Calculated properties

Task: estimate the r²SCAN on r²SCAN+rVV10 geometries result for an F atom (in F5W; bonded to W; one of 3 alike) of reacted WF6 (split into F5W (on Al and O) and F (on Al)) on bare amorphous Al2O3 (coverage 0.90 per nm²) (remark: one small patch, and a learned potential made the glass; other products may be lower; less sure, as electrons probably drifted into a level that the hole pulls down).
Answer: Bader charge of F (with the core hole, counting its charge) 0.07 e and adsorbate's gain of Bader electrons with the core hole (which overstates the charge transfer) 0.31

Q: What does r2SCAN meta-GGA give for a Si_{Zr}-F_{O} pair in monoclinic zirconium dioxide (P21/c, No. 14) (charge -1, on the O site with 4 Zr at 2.15 to 2.27 Å, atom: F with 3 Zr at 2.19 to 2.29 Å, 3 O at 2.44 to 2.59 Å and 1 Si at 2.71 Å, part of the defect)?
A: The Bader charge of F (ground state) is -0.81 e.